## clean Cu(111), surface Cu atom (bonded to 9 Cu, and to C and W of the adsorbate; 0.2 Å above the adsorbate-free surface's top heavy atom; one of 2 alike) beside the adsorbed product of the step W(CO)5* → W(CO)4* + CO* (earlier: W(CO)6 dissociates at its bond to CO), adsorbed at a surface density of 1.14 × 10¹⁴ per cm²
RPBE ΔSCF on r2SCAN+rVV10 geometries results
remark: its lab check passed, but had no case like this; the product may have lower forms
core-level Cu 2p3/2 binding energy (from the Fermi level, calibrated to one measured line): 932.60 eV
core-level Cu 2p3/2 binding-energy shift (relative to the substrate's own line): -0.21 eV